Computed values

Q: What does r2SCAN+rVV10 give for the reaction OH* → O* + H* (ligand's decomposition on a metal; following H2O → OH* + H) on bare Mo(110) (1.12 nm² cell)?
A: The Bader charge on the reacting O atom in the transition state is -1.14 e and the Bader charge on the reacting H atom in the transition state is 0.21 e.